Computed values

bare Co(0001), surface Co atom (bonded to 9 Co, and to C and S of the adsorbate; 0.3 Å above the adsorbate-free surface's top heavy atom) beside reacted thiophene (rearranged), coverage 1.19 per nm²
functional: PBEsol ΔSCF on r2SCAN+rVV10 geometries
remark: its lab check passed, but had no case like this; other products may be lower; about the mean of a spin-split line
Co 2p3/2 binding energy shift relative to the substrate peak: 0.03 eV

clean Si-Co-Si trilayer-terminated CoSi2(111), Co atom (bonded to 7 C, and to Si of the surface) of intact adsorbed CoCp(CO)2, θ = 0.91 nm⁻²
functional: PBEsol ΔSCF on r2SCAN+rVV10 geometries
remark: not checked against measurements; partly dissociated, with a bond stretched by over 18%; less sure for a transition metal in a compound
core-level Co 2p3/2 binding-energy shift (relative to Co bonded to 7 C in gaseous CoCp(CO)2, after adding the adsorbate-free surface's work function): -1.64 eV